According to BLYP, Hf2Ta2V3C7 (R-3m, #166) has a density of states within about 0.4 eV of the Fermi energy of 0.438 states/eV per atom.
According to rev-vdW-DF2, an iridium dopant on a cobalt site (IrCo) in Co2ZrSi2 (I4/mmm, #139) (x_Ir = 25%) has a density of states within about 0.4 eV of the Fermi energy of 0.541 states/eV per atom.
According to HSE06, a neutral C interstitial in Mg5Rh6Sn (C2/m) (36-atom cell) has a density of states within about 0.4 eV of the Fermi energy of 0.257 states/eV per atom.
At the r2SCAN level, Ti3Nb2MoSi2 (C2, #5) shows a density of states within about 0.4 eV of the Fermi energy of 1.081 states/eV per atom and an E_mix (ref. Nb5MoSi2 and Ti5MoSi2, both P-4m2) of -8.146 meV/atom.